Calculated properties

| Formula | Case | Theory | Remark | Angle of its flight from the normal (as the HfF4 comes clear) [degrees] | Kinetic energy of its lateral motion (as the HfF4 comes clear) [eV] | Kinetic energy of its rotation and vibration (as the HfF4 comes clear) [eV] | Kinetic energy of the slab (as the HfF4 comes clear) [eV] | Largest displacement in the slab (as the HfF4 comes clear) [Å] |
|---|---|---|---|---|---|---|---|---|
| rearranged form of amorphous HfO2 with F, then modified (O replaced by 2 F: 5.0 per nm²) | recoil ejection of HfF5 from the surface, HfF5 kicked as a unit along the outward surface normal, shared ligands included, bound by 2 Hf-F and 4 F-Hf bonds, Hf 1.82 Å below the topmost atom, 1.19 nm² supercell, T = 0 K, one 7.741 eV recoil trajectory | r2SCAN molecular dynamics | may be off, as the trajectory didn't conserve energy well; a learned potential made the glass | 31 | 0.17 | 1.12 | 1.45 | 2.14 |